Computed values

At the r2SCAN+rVV10 level, In3Bi3S8 (space group R-3m) shows a C11 of 78.2 GPa, a C12 of 60.7 GPa, a C13 of 52.6 GPa, a C33 of 65.3 GPa, a C44 of 12.0 GPa and a C14 of 0.9 GPa.
At the r2SCAN level, Sc2V3Si4 (space group P21/c) shows a C11 of 267 GPa, a C12 of 81.0 GPa, a C13 of 58.6 GPa, a C22 of 268 GPa, a C23 of 57.4 GPa and a C33 of 320 GPa.
At the r2SCAN level, Ba7RhB6O18 (space group R-3) shows a C11 of 99.8 GPa, a C12 of 40.9 GPa, a C13 of 59.7 GPa, a C33 of 141 GPa, a C44 of 31.3 GPa and a C14 of -0.9 GPa.
According to r2SCAN+rVV10, Au2RbCs3P2 (space group Pm) has a C11 of 34.3 GPa, a C12 of 12.6 GPa, a C13 of 26.1 GPa, a C22 of 28.9 GPa, a C23 of 17.1 GPa and a C33 of 35.4 GPa.
At the r2SCAN+rVV10 level, C7H14AgF3O3S4Si (space group P21) shows a C44 of 6.9 GPa, a C55 of 6.3 GPa, a C66 of 7.9 GPa, a C15 of 0.5 GPa, a C25 of 1.6 GPa and a C35 of 0.2 GPa.
According to r2SCAN+U, chromium tantalate (space group P21/c) has a C44 of 157 GPa, a C55 of 116 GPa, a C66 of 197 GPa, a C15 of 39.0 GPa, a C25 of -28.3 GPa and a C35 of 31.4 GPa.
According to r2SCAN+rVV10, Ta2MnSe6 (space group C2/m) has a C44 of 44.7 GPa, a C55 of 27.2 GPa, a C66 of 19.0 GPa, a C15 of 6.4 GPa, a C25 of 1.5 GPa and a C35 of 22.5 GPa.
At the r2SCAN level, VZr2Se4 (space group C2/m) shows a C46 of 13.3 GPa.
At the r2SCAN level, TiK2Si3O9 (space group R3) shows a C15 of -4.3 GPa.
At the r2SCAN+rVV10 level, beta-GeSe2 (space group P21/c) shows a C44 of 4.9 GPa, a C55 of 5.2 GPa, a C66 of 14.7 GPa, a C15 of -0.8 GPa, a C25 of 1.1 GPa and a C35 of -0.3 GPa.
According to r2SCAN, Cu4HfY2Ge4 (space group Immm) has a C11 of 220 GPa, a C12 of 87.9 GPa, a C13 of 60.6 GPa, a C22 of 193 GPa, a C23 of 62.6 GPa and a C33 of 234 GPa.
At the r2SCAN+rVV10 level, CdYKCl6 (space group P-31c) shows a C11 of 40.1 GPa, a C12 of 22.2 GPa, a C13 of 14.0 GPa, a C33 of 17.2 GPa, a C44 of 8.9 GPa and a C15 of 4.5 GPa.
At the r2SCAN+rVV10 level, Y4Te3Se4 (space group C2/m) shows a C46 of 10.3 GPa.
According to r2SCAN+rVV10, Al2BaAs2 (space group P21/c) has a C44 of 41.6 GPa, a C55 of 37.2 GPa, a C66 of 28.0 GPa, a C15 of -18.0 GPa, a C25 of 9.5 GPa and a C35 of -3.0 GPa.
According to r2SCAN, Fe3Ni7 (space group C2/m) has a C46 of -1.3 GPa.
At the r2SCAN level, CsH5I2O6F4 (space group P21/c) shows a C46 of 0.2 GPa.
According to r2SCAN, PtPdSr6 (space group R-3) has a C11 of 31.4 GPa, a C12 of 10.5 GPa, a C13 of 12.7 GPa, a C33 of 41.4 GPa, a C44 of 11.4 GPa and a C14 of -2.6 GPa.
According to r2SCAN+rVV10, C28H32Cl2MnN8O2 (space group P-1) has a C24 of 3.1 GPa, a C25 of -2.6 GPa, a C26 of -2.7 GPa, a C34 of -0.1 GPa, a C35 of -1.1 GPa and a C36 of -1.2 GPa.
At the r2SCAN level, Na2CuN4O12 (space group P21/c) shows a C44 of 13.4 GPa, a C55 of 8.3 GPa, a C66 of 12.8 GPa, a C15 of 2.9 GPa, a C25 of 1.9 GPa and a C35 of -3.1 GPa.
At the r2SCAN level, barium fluoride phosphate (space group P63/m) shows a C11 of 109 GPa, a C12 of 51.2 GPa, a C13 of 48.1 GPa, a C33 of 121 GPa and a C44 of 29.7 GPa.
According to r2SCAN, AuNaSe2 (space group P21/c) has a C46 of 3.2 GPa.
According to r2SCAN, AlZnCu2 (space group Pmm2) has a C44 of 47.5 GPa, a C55 of 73.3 GPa and a C66 of 87.2 GPa.
At the r2SCAN level, MnFe2AlC (space group C2/m) shows a C11 of 270 GPa, a C12 of 112 GPa, a C13 of 45.6 GPa, a C22 of 326 GPa, a C23 of 48.4 GPa and a C33 of 319 GPa.
According to r2SCAN, Mg3In3Sn2 (space group Pmmm) has a C44 of 11.0 GPa, a C55 of 0.5 GPa and a C66 of 12.5 GPa.
According to r2SCAN, Ti2ZrGe (space group Cmcm) has a C11 of 185 GPa, a C12 of 69.8 GPa, a C13 of 117 GPa, a C22 of 257 GPa, a C23 of 70.8 GPa and a C33 of 181 GPa.
At the r2SCAN level, Zn2Mg9Ba (space group I41/amd) shows a C11 of 81.6 GPa, a C12 of 19.1 GPa, a C13 of 15.7 GPa, a C33 of 79.6 GPa, a C44 of 31.6 GPa and a C66 of 31.9 GPa.
According to r2SCAN, InMgY2 (space group Fm-3m) has a C11 of 72.4 GPa, a C12 of 46.8 GPa and a C44 of 58.2 GPa.
At the r2SCAN+rVV10 level, cuprous selenide (space group C2/m) shows a C46 of -5.7 GPa.
At the r2SCAN level, Al2BaGeS6 (space group P1) shows a C44 of 21.2 GPa, a C55 of 12.1 GPa, a C66 of 18.6 GPa, a C14 of 4.6 GPa, a C15 of -0.9 GPa and a C16 of 5.4 GPa.
According to r2SCAN, Gd2Mo4O15 (space group P-1) has a C24 of 2.4 GPa, a C25 of -0.8 GPa, a C26 of -7.9 GPa, a C34 of 1.9 GPa, a C35 of -4.0 GPa and a C36 of -1.2 GPa.
According to r2SCAN, InPt3Sr2Si4 (space group P-4m2) has a C11 of 180 GPa, a C12 of 68.8 GPa, a C13 of 86.7 GPa, a C33 of 185 GPa, a C44 of 51.3 GPa and a C66 of 33.0 GPa.
At the r2SCAN level, GaLa5 (space group C2/m) shows a C44 of 21.0 GPa, a C55 of 14.8 GPa, a C66 of 20.1 GPa, a C15 of -4.3 GPa, a C25 of -2.2 GPa and a C35 of 7.5 GPa.